First-principles data

At the ωB97M-V/SMD//B3LYP-D4 level, the first intermediate in the aqueous cleavage of the Si-N bond of SiH(OH)2-NHSiH3 (a cluster model of silicon nitride) by F⁻ with NH4⁺ (3 further explicit waters, etchant at 1 mol/L, its parts already together, associative path; at this point: adduct) shows a WBI of the Si–N bond to the leaving group of 0.75, an IAO net charge q(Si) of the central atom of 1.61 e, a partial charge on the leaving nitrogen from intrinsic atomic orbital analysis of -1.19 e and a Wiberg index of the Si–F bond just formed of 0.42. According to ωB97M-V/SMD//B3LYP-D4, the second transition state in the aqueous acid hydrolysis of the Si-N bond of SiF<sub>3</sub>-N(CH<sub>3</sub>)<sub>2</sub> (a cluster model of SiCN) by H<sub>3</sub>O⁺ (3 further explicit waters, etchant at 1 mol/L, associative path; at this point: Si-N breaks and H transfer) has a WBI of the Si–N bond to the leaving group of 0.08, an IAO net charge q(Si) of the central atom of 2.12 e and a partial charge on the leaving nitrogen from intrinsic atomic orbital analysis of -0.53 e. At the ωB97M-V/SMD//B3LYP-D4 level, INT1 of the H<sub>3</sub>O⁺-assisted cleavage of the Si-N bond by H<sub>3</sub>PO<sub>4</sub> in the Si₃N₄ cluster model Si(NHSiH<sub>3</sub>)(NH<sub>2</sub>)<sub>2</sub>-NH<sub>2</sub> in water (3 further explicit waters, etchant at 1 mol/L, its parts already together, associative path; at this point: adduct) shows a WBI of the Si–N bond to the leaving group of 0.80, an IAO net charge q(Si) of the central atom of 1.74 e, a partial charge on the leaving nitrogen from intrinsic atomic orbital analysis of -1.01 e and a Wiberg index of the Si–O bond just formed of 0.60. According to ωB97M-V/SMD//B3LYP-D4, the second intermediate in the aqueous cleavage of the Si-N bond of Si(CH3)(NH2)2-NHSiH3 (a cluster model of SiCN) by two HF (3 further explicit waters, etchant at 1 mol/L, its parts already together, associative path; at this point: adduct) has a WBI of the Si–N bond to the leaving group of 0.83, an IAO net charge q(Si) of the central atom of 1.72 e, a partial charge on the leaving nitrogen from intrinsic atomic orbital analysis of -1.16 e and a Wiberg index of the Si–F bond just formed of 0.46. According to ωB97M-V/SMD//B3LYP-D4, the second transition state in the aqueous cleavage of the Si-N bond of Si(OH)F2-NHSiH3 (a cluster model of silicon nitride) by F⁻ with NH4⁺ (3 further explicit waters, etchant at 1 mol/L, its parts already together, associative path; at this point: 2 H transfers) has a WBI of the Si–N bond to the leaving group of 0.60, an IAO net charge q(Si) of the central atom of 1.99 e and a partial charge on the leaving nitrogen from intrinsic atomic orbital analysis of -1.06 e. According to ωB97M-V/SMD//B3LYP-D4, the intermediate in the aqueous cleavage of the Si-N bond of Si(OH)3-NHSiF3 (a cluster model of silicon nitride) by OH⁻ (3 further explicit waters, etchant at 1 mol/L, associative path; at this point: adduct) has a WBI of the Si–N bond to the leaving group of 0.56, an IAO net charge q(Si) of the central atom of 1.83 e and a partial charge on the leaving nitrogen from intrinsic atomic orbital analysis of -1.22 e. At the ωB97M-V/SMD//B3LYP-D4 level, the second intermediate species in Si–N bond rupture through attack of H<sub>2</sub>F<sub>3</sub>⁻ on Si(NHSiH<sub>3</sub>)(NH<sub>2</sub>)<sub>2</sub>-NH<sub>2</sub> (a molecular model of silicon nitride) in aqueous medium (3 further explicit waters, etchant at 1 mol/L, associative path; at this point: adduct) shows a WBI of the Si–N bond to the leaving group of 0.42, an IAO net charge q(Si) of the central atom of 1.76 e, a partial charge on the leaving nitrogen from intrinsic atomic orbital analysis of -0.77 e and a Wiberg index of the Si–F bond just formed of 0.47. According to ωB97M-V/SMD//B3LYP-D4, the second activated complex formed when an aqueous H<sub>2</sub>PO<sub>4</sub>⁻ ion cleaves the silicon–nitrogen bond of the SiCN model compound Si(CH<sub>3</sub>)(OH)<sub>2</sub>-NHSiH<sub>3</sub> (3 further explicit waters, etchant at 1 mol/L, associative path; at this point: Si-N breaks) has a WBI of the Si–N bond to the leaving group of 0.24, an IAO net charge q(Si) of the central atom of 1.76 e and a partial charge on the leaving nitrogen from intrinsic atomic orbital analysis of -0.96 e. At the ωB97M-V/SMD//B3LYP-D4 level, TS3 for Si-N bond rupture by H2O with H<sub>3</sub>PO<sub>4</sub> assistance in SiF<sub>3</sub>-NHBH<sub>2</sub>, a cluster representing SiBN, in water (3 further explicit waters, etchant at 1 mol/L, associative path; at this point: H transfer) shows a WBI of the Si–N bond to the leaving group of 0.55, an IAO net charge q(Si) of the central atom of 2.00 e and a partial charge on the leaving nitrogen from intrinsic atomic orbital analysis of -0.92 e. According to ωB97M-V/SMD//B3LYP-D4, the fifth intermediate in the aqueous cleavage of the Si-N bond of Si(NH2)2F-N(SiH3)2 (a cluster model of silicon nitride) by H3PO4 with H3O⁺ (3 further explicit waters, etchant at 1 mol/L, its parts already together, associative path; at this point: adduct) has a WBI of the Si–N bond to the leaving group of 0.46, an IAO net charge q(Si) of the central atom of 1.80 e and a partial charge on the leaving nitrogen from intrinsic atomic orbital analysis of -1.09 e. At the ωB97M-V/SMD//B3LYP-D4 level, TS3 (Si–N bond cleavage, Si nitride model cluster SiF<sub>3</sub>-NHSiH<sub>3</sub>, aqueous HF<sub>2</sub>⁻ etchant) (4 further explicit waters, etchant at 1 mol/L, associative path; at this point: Si-O forms) shows a WBI of the Si–N bond to the leaving group of 0.50, an IAO net charge q(Si) of the central atom of 2.04 e, a partial charge on the leaving nitrogen from intrinsic atomic orbital analysis of -0.97 e and a Si-O Wiberg bond order (forming bond) of 0.04.